{"compound": "amorphous oxide of In and Ga in the atomic ratio 3:1", "system": "O atom (bonded to 2 In and 1 Ga at 1.81 to 2.19 Å), defect-free, quenched sample 2", "method": "HSE06 on r2SCAN geometries", "remark": "such values missed their lab check; a learned potential made the glass", "¹⁷O quadrupole coupling constant (C_Q) [MHz]": 5.61}
{"compound": "glassy InGaZnO4", "system": "O atom (bonded to 4 In; 3.09 Å from the defect) at interstitial H (charge +1; as a hydroxyl; nearest metals In at 2.4 Å, In at 2.7 Å, Zn at 2.8 Å, Ga at 2.8 Å and In at 2.9 Å)", "method": "DFT (r2SCAN)", "remark": "such values missed their lab check; a learned potential made the glass", "¹⁷O quadrupole coupling constant (C_Q) [MHz]": 2.48, "asymmetry parameter of the nuclear quadrupole interaction": 0.84}